First-principles data

Crystal & Symmetry & System & Functional & Remark & Result \\
\hline
NiWO4 & P2/c & P substituting for O (next to 1 Ni and 2 W), 1 in 16 & r²SCAN+rVV10 & not the ground state & net spin moment of the cell 7 μB; largest spin moment on one atom 1.589 μB \\
Au2Ba & I4_1/amd & (110) facet, film thickness 4.7 Å & PBEsol & - & surface energy 0.6 J/m² \\
Ir4Ni5 & I4/mmm & neutral Ni vacancy (next to 6 Ir and 6 Ni), 27-atom cell, Ni-rich & PBEsol & - & formation energy 1.7 eV \\
Mg2Si2PAs3 & C2 & Ge substituting for P, 1 in 4 & LDA & - & net spin moment of the cell 0.911 μB; largest spin moment on one atom 0.210 μB \\
AlIn2Sb3 & Cmc2_1 & (010) facet, film thickness 9.1 Å & PBEsol & doubtful & density of states within about 0.2 eV of the Fermi level 0.418 states/eV per atom \\
NiSi & Pmmn & (100) facet, film thickness 5.9 Å & PBEsol & - & density of states within about 0.2 eV of the Fermi level 0.374 states/eV per atom \\
VTi2Ge6 & C222 & - & WC & - & density of states within about 0.2 eV of the Fermi level 0.396 states/eV per atom \\
Bi2SnO5 & Cmc21 & - & HSE06 & - & median energy of the optical transitions 7.824 eV \\